{"formula": "(2×1)-reconstructed Si0.5Ge0.5(100) surface with every dimer atom capped by a single Cl", "case": "one impact of a neutral 35 eV Ar atom, incident along the normal, aimed at a point 0.1 Å from the middle of the widest gap between the top atoms, on a line that passes 1.85 Å from Ge 1.2 Å below the top and 0.23 Å from Ge 2.5 Å below the top, slab at 0 K", "xc": "r2SCAN+rVV10 on r2SCAN geometries", "remark": "not checked against measurements; the slab is thin for this impact; one trajectory, not a mean", "lasting energy change (of the relaxed slab and whatever left it, at rest, over the untouched slab and the free projectile) [eV]": 6.90}
{"formula": "hydroxylated monoclinic HfO2(-111), with 2.3 terminal OH and 2.3 bridging OH per nm², after 4.6 exchanges per nm² of OH for Cl", "case": "one impact of a neutral 25 eV Ar atom, incident along the normal, on a line that passes 0.71 Å from Cl 1.5 Å above the top and 0.86 Å from Hf 0.8 Å below the top, slab at 0 K", "xc": "r2SCAN+rVV10 on r2SCAN geometries", "remark": "not checked against measurements; an atom too slow to escape was removed all the same; one trajectory, not a mean", "lasting energy change (of the relaxed slab and whatever left it, at rest, over the untouched slab and the free projectile) [eV]": 5.36}